formula, space group, case, method, computed band gap [eV]
trigonal CdZnO2, "P3m1, #156", "(11-20) slab, 3.4 Å slab", PBE, 1.46